Simulation summary

BaAl4O7 [P63/m] / r2SCAN meta-GGA / E_form: -3.32 eV per atom
SrHfP2 [R3m], tellurium at the phosphorus position (6-fold site), 1 in 14 / DFT (PBEsol) / substitution energy E_sub: 0.30 eV
kotulskite (PdTe) [P63/mmc] / DFT-LDA (remark: doubtful: it includes the strain energy of another functional's geometry) / E_form: -0.36 eV per atom [lab value: formation enthalpy -39 kJ/mol (298 K)]
MgBeSe2 (110) [I-42d], 8.0 Å film / HSE06 hybrid DFT / γ_surf: 0.47 J/m2
Hf2TiGa2 (100) [P4/mbm], 3.5 Å film / r2SCAN meta-GGA / γ_surf: 2.26 J/m2
MgV2P2O10 [C2/m], neutral O vacancy (site 1 of 4), 30-atom cell / r²SCAN0 (remark: doubtful) / calculated largest gap near EF: 2.801 eV
MgPt2Al [I4/mmm], neutral vacancy on the aluminum sublattice, 32-atom cell, from the pure elements / DFT (PBEsol) / E_form: 2.00 eV
Cs2NaLi2Br5 [C2/m] / WC (remark: doubtful: it includes the strain energy of another functional's geometry) / E_form: -1.77 eV per atom